## WMo2Al (P42/mmc)
PET-OMAD-S (machine-learned potential) results
C44: 110.1 GPa
Poisson's ratio (Hill): 0.262
longitudinal sound velocity v_l (polycrystalline): 6.085 km s⁻¹
shear sound speed (polycrystalline): 3.458 km s⁻¹
Debye characteristic temperature from elastic data: 464.2 K

## CsFeI3 (C2/m)
DFT-HSE06 results
remark: doubtful: the cells may be in different spin or electronic states, so their differences needn't come from the stated change
theoretical bandgap: 1.3 eV

## Pd3S(100) surface (Cmcm), 7.3 Å thick layer
DFT-PBEsol results
electron work function: 4.3 eV

## Cd2GaLiS2Se2 (Fmm2)
MACE-MPA-0 (machine-learned potential) results
shear modulus (VRH average): 16.72 GPa
VRH-averaged elastic modulus E: 44.00 GPa
maximum zone-centre vibrational frequency of the computational cell: 315.7 cm⁻¹
ΔH_mix relative to LiCd2GaS4 (I-42m) and LiCd2GaSe4 (I-42m): 5.383 meV atom⁻¹
Poisson's ratio (Hill): 0.316
longitudinal sound velocity v_l (polycrystalline): 3.799 km s⁻¹

## Ba2GaIn3O8 (R-3m)
DFT-r2SCAN results
formation energy per atom: -2.1 eV/atom

## Rb4Hg2O (C2/m), (010) surface, 6.3 Å film
DFT-HSE06 results
density of states N(E) averaged over approximately E_F ± 0.2 eV: 0.519 states/eV per atom

## Sc4Ru2PdGa (R-3m), (11-20) surface, 11.4 Å film
DFT-HSE06 results
remark: doubtful: it includes the strain energy of another functional's geometry
surface energy γ: 1.7 J/m2

## Ge2In2O7 (Fd-3m), substitutional P on the O site (P_O) (2-fold site), site fraction 1/28
DFT-r2SCAN results
ΔE_sub: 6.8 eV

## AgRh2Sc3 (P4/mmm)
DFT-HSE06 results
density of states N(E) averaged over approximately E_F ± 0.4 eV: 0.443 states/eV per atom

## NiCu2Al3 (P4/mmm), (101) surface, 11.2 Å film
DFT-r2SCAN results
average nearest-neighbour interatomic distance: 2.466 angstrom
distance between the top and bottom atomic planes of the slab: 10.11 angstrom
shortest interatomic distance: 2.392 angstrom

## BaP2SrZn (Cmc21)
DFT-PBEsol results
atomic volume: 26 A^3/atom

## Al4Mg2Sr3 (C2/m)
DFT-PBEsol results
a-axis length: 11.68 angstrom
b: 4.836 angstrom
c lattice constant: 9.354 angstrom
ρ_calc: 2.826 g/cm³
average nearest-neighbour interatomic distance: 2.964 angstrom
interaxial angle β in the conventional cell: 111.1 deg

## In2Te3 (R-3c), (10-11) surface, 12.2 Å film
rMS-RPBEl results
remark: doubtful: it includes the strain energy of another functional's geometry
surface energy γ: -0.1 J/m2

## ScAu3 (Pmmn)
DFT-HSE06 results
theoretical bandgap: 0.0 eV

## O7Sc2V2(010) surface (C2/m), 8.9 Å thick layer
DFT-r2SCAN results
total magnetic moment per atom: 0.2 μB per atom

## GeS, neutral vacant S site (Va_S) in a sheet, 32-atom supercell, Ge-rich conditions
DFT-HSE06 results
formation energy E_f: 2.0 eV